First-principles data

crystal  space group  system  theory  remark  result
elemental silicon  -  selenium substitutional next to a selenium substitutional, charge +1, spin 1/2, about D3d symmetry, nucleus: Se with 3 Si at 2.40 Å, part of the defect, 2.4 Å from the atom with the most spin, mean of 2 alike  PBEsol on HSE06 geometries  probably depends on the cell's size; sensitive to the k-mesh  Voronoi spin population of the atom 0.019 electrons
zinc-blende GaAs  F-43m  O on As's site next to Si on As's site, charge -1, spin 1/2, about C1 symmetry, nucleus: Si with 4 Ga at 2.37 to 2.42 Å, part of the defect, 4.53 Å from the atom with the most spin  HSE06  this charge is never the stable one  Voronoi spin population of the atom 0.008 electrons; PAW-sphere p spin population of the atom 0.003 electrons
hafnium zirconate  #7  substitutional tungsten on the hafnium site next to substitutional aluminum on the hafnium site, polar orthorhombic phase, Hf and Zr in alternate (001) planes, charge -1, spin 1, about C1 symmetry, nucleus: Zr with 7 O at 2.09 to 2.29 Å, 3.38 Å from the atom with the most spin  r²SCAN on HSE06 geometries  -  Voronoi spin population of the atom 0.010 electrons
4H-SiC  P63mc  Sc on Si's site next to a vacancy of C, 4H polytype, charge -2, spin 1/2, on the hexagonal site of C and the quasi-cubic site of Si, about Cs symmetry, nucleus: Si with 3 C at 1.90 to 1.95 Å, 2.73 Å from the atom with the most spin, mean of 2 alike  r²SCAN on HSE06 geometries  -  Voronoi spin population of the atom 0.209 electrons
hexagonal lanthanum(III) oxide  #164  substitutional zirconium on the lanthanum site next to substitutional nitrogen on the oxygen site, charge +3, spin 1/2, on the O site with 4 La at a mean 2.39 Å, about C1 symmetry, nucleus: La with 6 O at 2.33 to 2.74 Å and 1 N at 2.57 Å, 2.57 Å from the atom with the most spin  DD-PBE0 on HSE06 geometries  -  Voronoi spin population of the atom -0.003 electrons
diamond-cubic Ge  Fd-3m  As on Ge's site next to a vacancy of Ge, at the measured lattice, charge 0, spin 1/2, about Cs symmetry, nucleus: Ge with 4 Ge at 2.44 to 2.47 Å, 4.19 Å from the atom with the most spin, mean of 2 alike  r²SCAN on HSE06 geometries  probably depends on the cell's size; sensitive to the k-mesh  Voronoi spin population of the atom 0.037 electrons
β-trisilicon tetranitride  #176  substitutional mercury on the silicon site, charge +1, spin 3/2, about C1 symmetry, nucleus: Si with 4 N at 1.71 to 1.75 Å, 4.2 Å from the atom with the most spin, mean of 2 alike  HSE06  the ground state is unsure  Voronoi spin population of the atom -0.003 electrons; atomic s spin population ρ$_{s}$ (PAW sphere) -0.003 electrons; PAW-sphere p spin population of the atom -0.008 electrons; d contribution to the site's PAW-sphere spin magnetisation 0.005 electrons
α-Al2O3  R-3c  F on O's site next to Hf on Al's site, charge +1, spin 1/2, about C1 symmetry, nucleus: Hf with 5 O at 1.99 to 2.12 Å and 1 F at 2.10 Å, part of the defect and with the most spin  HSE06  -  Voronoi spin population of the atom 0.535 electrons; atomic s spin population ρ$_{s}$ (PAW sphere) 0.005 electrons; PAW-sphere p spin population of the atom 0.006 electrons; d contribution to the site's PAW-sphere spin magnetisation 0.510 electrons
m-zirconium oxide  -  hydrogen at an interstitial site next to substitutional tantalum on the zirconium site, charge +1, spin 1/2, about C1 symmetry, nucleus: Zr with 7 O at 2.05 to 2.26 Å, 3.54 Å from the atom with the most spin  HSE06  this charge is never the stable one  Voronoi spin population of the atom 0.006 electrons; atomic s spin population ρ$_{s}$ (PAW sphere) 0.002 electrons; d contribution to the site's PAW-sphere spin magnetisation 0.005 electrons
HfSiO4  I41/amd  Ni on Hf's site, charge -2, spin 1, about C2v symmetry, nucleus: Si with 4 O at 1.61 to 1.63 Å, 2.71 Å from the atom with the most spin  HSE06  -  Voronoi spin population of the atom 0.001 electrons
cubic Y2O3  Ia-3  Fe on Y's site, charge 0, spin 5/2, on the Y site with 6 O at a mean 2.28 Å, about S6 symmetry, nucleus: Fe with 6 O at 2.12 to 2.13 Å, part of the defect and with the most spin  PBEsol on HSE06 geometries  -  Voronoi spin population of the atom 4.077 electrons
diamond (carbon)  -  carbon interstitial next to a silicon substitutional, charge +1, spin 1/2, about Cs symmetry, nucleus: C with 4 C at 1.51 to 1.55 Å, 2.3 Å from the atom with the most spin, mean of 2 alike  r²SCAN on HSE06 geometries  -  Voronoi spin population of the atom 0.035 electrons
monoclinic HfO2  P21/c  N on O's site next to Ti on Hf's site, charge 0, spin 1/2, on the O site with 3 Hf at a mean 2.08 Å, about C1 symmetry, nucleus: Hf with 6 O at 2.02 to 2.27 Å and 1 N at 2.22 Å, 2.22 Å from the atom with the most spin  PBEsol on HSE06 geometries  this charge is never the stable one  Voronoi spin population of the atom -0.004 electrons
disilicon dinitride oxide  #36  antisite nitrogen on the oxygen sublattice next to substitutional carbon on the nitrogen site, charge +1, spin 1/2, about C1 symmetry, nucleus: Si with 1 O at 1.64 Å, 2 N at 1.70 to 1.71 Å and 1 C at 2.02 Å, 3.15 Å from the atom with the most spin  DD-PBE0 on HSE06 geometries  -  Voronoi spin population of the atom 0.057 electrons
rutile SnO2  P42/mnm  Y on Sn's site, charge 0, spin 1/2, about Cs symmetry, nucleus: Sn with 6 O at 1.99 to 2.14 Å, 2.14 Å from the atom with the most spin  PBEsol on HSE06 geometries  -  Voronoi spin population of the atom -0.005 electrons
alpha-quartz silicon(IV) oxide  -  sodium at an interstitial site next to substitutional zirconium on the silicon site, charge 0, spin 1/2, about C1 symmetry, nucleus: Si with 4 O at 1.58 to 1.63 Å, 3.32 Å from the atom with the most spin  PBEsol on HSE06 geometries  this charge is never the stable one  Voronoi spin population of the atom 0.002 electrons
aluminium nitride  -  substitutional zirconium on the aluminum site next to substitutional gallium on the aluminum site, charge 0, spin 1/2, about Cs symmetry, nucleus: Al with 4 N at 1.85 to 1.90 Å, 3.21 Å from the atom with the most spin, mean of 2 alike  HSE06  -  Voronoi spin population of the atom 0.007 electrons; atomic s spin population ρ$_{s}$ (PAW sphere) 0.002 electrons; PAW-sphere p spin population of the atom 0.003 electrons; d contribution to the site's PAW-sphere spin magnetisation 0.001 electrons
gallium monophosphide  -  phosphorus monovacancy next to substitutional cadmium on the gallium site, charge +1, spin 1/2, about Cs symmetry, nucleus: P with 4 Ga at 2.36 Å, 5.79 Å from the atom with the most spin, mean of 2 alike  DD-PBE0 on HSE06 geometries  this charge is never the stable one  Voronoi spin population of the atom 0.004 electrons
bixbyite indium sesquioxide  #206  substitutional zinc on the indium site next to substitutional zinc on the indium site, charge -1, spin 1/2, on the In site with 6 O at a mean 2.18 Å and the In site with 6 O at a mean 2.19 Å, about C1 symmetry, nucleus: Zn with 6 O at 2.07 to 2.25 Å, part of the defect, 2.07 Å from the atom with the most spin  r²SCAN on HSE06 geometries  this charge is never the stable one  Voronoi spin population of the atom 0.025 electrons